First-principles data

| Compound | Space group | System | Method | Result |
|---|---|---|---|---|
| MgTl$_2$SiTe$_4$ | I$\bar{4}$2m, #121 | - | DFT (LDA) | volume 28.8 Å³/atom |
| Al$_6$As$_5$Sb | R3, #146 | Sb-site Te (TeSb), substituted fraction x = 1/4 | r2SCAN+D3(BJ) | calculated widest gap near the Fermi level 1.843 eV; calculated gap between filled and empty levels 0.000 eV |